Q: What does HSE06 on r2SCAN geometries give for a Ga atom (bonded to 4 O at 1.81 to 1.92 Å) in amorphous InGaZnO4 of low density (4.75 g/cm³) (defect-free, quenched sample 7) (remark: such values missed their lab check; a learned potential made the glass)?
A: The NQCC C_Q for Ga-71 is -21.1 MHz.